Calculated properties

A neutral Mg vacancy in MgGeP2 [I-42d] (Mg-rich) was studied in r²SCAN, where its formation energy equals 4.26 eV.
The titanium self-interstitial (Ti<sub>i</sub>) in monoclinic ordered Zr<sub>0.5</sub>Ti<sub>0.5</sub>O<sub>2</sub> [P2/c, #13] was studied in HSE (remark: further charges may be stable), where its charge-state transition level (0/+) referenced to the VBM equals 4.09 eV and its charge-state transition level (0/+) under the CBM equals 0.65 eV.
The (130) surface of orthorhombic CuErSrS<sub>3</sub> [Cmcm, #63] (Cu termination above SrS) was studied in r²SCAN, where its surface formation energy equals 0.58 J m⁻².
A vacancy on the lithium sublattice (V<sub>Li</sub>) in rhombohedral lithium hexafluoroarsenate [R-3, #148] (at the chemical potential limit most favorable to the defect) was studied in r2SCAN with HSE06 band edges (remark: further charges may be stable), where its formation energy E<sub>f</sub> of the defect with charge +1 for a Fermi level at the top of the valence band equals 1.16 eV, its formation energy E<sub>f</sub> of the defect with charge 0 for a Fermi level at the top of the valence band equals 0.93 eV and its formation energy E<sub>f</sub> of the defect with charge -1 for a Fermi level at the top of the valence band equals 3.86 eV.
Pt on Si's site next to Sb on Si's site in diamond cubic Si [Fd-3m] was studied in HSE (remark: at or just beyond a band edge in HSE06), where its charge-state transition level (+/2+) referenced to the VBM equals -0.07 eV and its charge-state transition level (+/2+) under the CBM equals 1.21 eV.
Within r2SCAN+rVV10, the (110) surface of cubic ordered In<sub>0.75</sub>Al<sub>0.25</sub>As [P-43m, #215] (InAlAs<sub>2</sub> termination above As, from the bulk band edges) is found to have an ionization energy of 5.31 eV.
Within r2SCAN+U, the (001) surface of Magnéli phase trivanadium pentoxide [P2/c, #13] (a half-occupied layer of O termination above 2 O, 2 V, 2 O, 2 V, 2 O, 2 V, 2 O, 2 O, 2 O, 2 V and 2 O, from the bulk band edges) is found to have an electron affinity χ of 4.55 eV.
Cadmium on the tin site (Cd<sub>Sn</sub>) in orthorhombic Sn<sub>3</sub>CdCs<sub>2</sub>Se<sub>8</sub> [P2<sub>1</sub>2<sub>1</sub>2<sub>1</sub>, #19] (site at 0.23 0.43 0.98, multiplicity 4, Wyckoff letter a) was studied in HSE (remark: further charges may be stable), where its charge-state transition level (0/2+) referenced to the VBM equals 0.62 eV, its charge-state transition level (0/2+) under the CBM equals 1.40 eV, its charge-state transition level (2-/0) referenced to the VBM equals 1.36 eV and its charge-state transition level (2-/0) under the CBM equals 0.66 eV.
Within r²SCAN, hexagonal Al<sub>3</sub>Hf<sub>5</sub>N [P6<sub>3</sub>/mcm, #193] is found to have a first-neighbor distance r(Hf–N) of 2.30 Å, a first-neighbor distance r(Hf–Al) of 2.82 Å and a Hf–Hf nearest-neighbor distance of 2.83 Å.
Within r2SCAN with HSE06 band edges, a vacancy on the magnesium sublattice (V<sub>Mg</sub>) in rhombohedral ordered Mg<sub>0.5</sub>Hg<sub>0.5</sub>O [R-3m, #166] (remark: further charges may be stable) is found to have a charge-state transition level (2-/-) referenced to the VBM of 1.63 eV and a charge-state transition level (2-/-) under the CBM of 1.58 eV.
Within r2SCAN with HSE06 band edges, substitutional iron on the zinc site (Fe<sub>Zn</sub>) in 8H-zinc sulfide (growth environment in which the defect forms most readily, lattice site 2b (1/3, 2/3, 0.12)) is found to have a formation energy E<sub>f</sub> of the defect with charge +1 for a Fermi level at the top of the valence band of -0.85 eV, a formation energy E<sub>f</sub> of the defect with charge 0 for a Fermi level at the top of the valence band of 0.25 eV and a formation energy E<sub>f</sub> of the defect with charge -1 for a Fermi level at the top of the valence band of 3.13 eV.
Within r2SCAN with HSE06 band edges, a vacancy on the oxygen sublattice (V<sub>O</sub>) in orthorhombic lead hydroxyiodide [Pnma, #62] is found to have a charge-state transition level (0/2+) referenced to the VBM of 1.28 eV, a charge-state transition level (0/2+) under the CBM of 2.40 eV, a charge-state transition level (2-/0) referenced to the VBM of 3.35 eV and a charge-state transition level (2-/0) under the CBM of 0.33 eV.